* Al self-diffusion along the coincidence interface of Al(111) with Al2-terminated α-Al2O3(0001), coincidence-site match of 3:1 surface cells, θ = 30°, Al2O3 strain 2.8%, 2.8%: RPBE (remark: the same calculation in r2SCAN missed its lab check; an idealized interface; the interface's composition is only metastable; a lower structure of the clean boundary exists) energy of formation of an Al vacancy 0.68 eV, SIA formation energy of Al 2.00 eV
* Al self-diffusion along the Σ13 (510)[001] symmetric tilt grain boundary in fcc Al: DFT-PBEsol (remark: the same calculation in r2SCAN missed its lab check) energy of formation of an Al vacancy 0.27 eV, SIA formation energy of Al 0.17 eV
* Al self-diffusion along the coincidence interface of Al(111) with Ti-terminated TiN(111), coincidence-site match of 13:12 surface cells, θ = 16.1°, TiN strain -1.7%, -1.7%: DFT-PBEsol (remark: the same calculation in r2SCAN missed its lab check; an idealized interface) energy of formation of an Al vacancy 0.65 eV, SIA formation energy of Al 1.61 eV